Task: estimate the DFT (r2SCAN) result for RuP (Pnma).
Answer: largest site-resolved magnetic moment 0.26 Bohr magnetons, μ_0M 0.00 T, Fermi-level spin polarization magnitude 0.00 % and energy by which FM order is favored over the best competing order -8 meV per magnetic atom

Task: estimate the DFT (r2SCAN) result for ScTiCo2Si2 (P21/m).
Answer: largest site-resolved magnetic moment 0.89 Bohr magnetons, μ_0M 0.00 T, Fermi-level spin polarization magnitude 3 % and energy by which FM order is favored over the best competing order -18 meV per magnetic atom

Task: estimate the DFT (r2SCAN) result for CdScTeS (I4/mmm).
Answer: largest site-resolved magnetic moment 0.44 Bohr magnetons, μ_0M 0.00 T, Fermi-level spin polarization magnitude 0.00 % and energy by which FM order is favored over the best competing order -7 meV per magnetic atom

Task: estimate the DFT (r2SCAN) result for KAcO (P4/nmm).
Answer: largest site-resolved magnetic moment 0.03 Bohr magnetons

Task: estimate the DFT (r2SCAN) result for Bi₅Ge₂O₁₂ (C2/m) (remark: the magnetic order is undecided).
Answer: largest site-resolved magnetic moment 0.14 Bohr magnetons, μ_0M 0.04 T, Fermi-level spin polarization magnitude 3 % and energy by which FM order is favored over the best competing order 1 meV per magnetic atom

Task: estimate the DFT (r2SCAN) result for V5O12 (Pmmn) (remark: the magnetic order is undecided).
Answer: largest site-resolved magnetic moment 0.31 Bohr magnetons, μ_0M 0.06 T, Fermi-level spin polarization magnitude 100 % and energy by which FM order is favored over the best competing order 0.0 meV per magnetic atom

Task: estimate the r²SCAN+D4 result for Ta₄SbSe₂ (I4/mmm) (remark: the magnetic order is undecided).
Answer: largest site-resolved magnetic moment 0.22 Bohr magnetons, μ_0M 0.00 T, Fermi-level spin polarization magnitude 0.00 % and energy by which FM order is favored over the best competing order -1 meV per magnetic atom

Q: What does DFT (r2SCAN) give for MnCoSi2 (P21)?
A: The largest site-resolved magnetic moment is 1.79 Bohr magnetons, the μ_0M is 0.54 T, the Fermi-level spin polarization magnitude is 68 % and the energy by which FM order is favored over the best competing order is 17 meV per magnetic atom.

Task: estimate the DFT (r2SCAN) result for Ca₇MoO₇ (P4/nmm).
Answer: largest site-resolved magnetic moment 0.59 Bohr magnetons, μ_0M 0.00 T and energy by which FM order is favored over the best competing order -20 meV per magnetic atom

Task: estimate the r²SCAN+U result for Ni₃Ge₃V₂O₁₂ (C2/m).
Answer: largest site-resolved magnetic moment 1.70 Bohr magnetons, μ_0M 0.00 T and energy by which FM order is favored over the best competing order -27 meV per magnetic atom

Q: What does HSEsol give for FeGe₁₆Si₆O₄₄(PO₄) (C2) (remark: the magnetic order is undecided)?
A: The largest site-resolved magnetic moment is 3.83 Bohr magnetons and the μ_0M is 0.06 T.

Task: estimate the DFT (r2SCAN) result for Ni₅SiBi (I4/mmm) (remark: the magnetic order is undecided).
Answer: largest site-resolved magnetic moment 0.24 Bohr magnetons, μ_0M 0.08 T, Fermi-level spin polarization magnitude 22 % and energy by which FM order is favored over the best competing order 1 meV per magnetic atom